When Si substituting for P (site 5 of 5) in Ga5Al3P5As3 (Pm) (1 in 10) is calculated with r²SCAN+SOC, the substitution energy is 1.47 eV.